Calculated properties

monoclinic HfO2, space group P21/c, doped with calcium (3.12% of cation sites) and containing 1.56% compensating oxygen vacancies, coherent with the (111) plane of the polar phase at -1% biaxial strain, in its own most stable orientation, one SQS supercell (Hf31CaO63) by r²SCAN+rVV10 (remark: the monoclinic phase is strongly distorted) → mean atomic charge of Ca from Bader analysis 1.58 e, mean atomic charge of Hf from Bader analysis 2.73 e, mean atomic charge of O from Bader analysis -1.37 e
Ca-doped polar orthorhombic Hf0.5Zr0.5O2 (Pca2₁) with Ca on 3.12% of cation sites and charge-compensating vacancies on 1.56% of O sites, (001) film, -1% biaxial strain, one Zr16Hf15CaO63 SQS by r²SCAN+rVV10 → mean atomic charge of Ca from Bader analysis 1.58 e, mean atomic charge of Hf from Bader analysis 2.72 e, mean atomic charge of Zr from Bader analysis 2.69 e, mean atomic charge of O from Bader analysis -1.36 e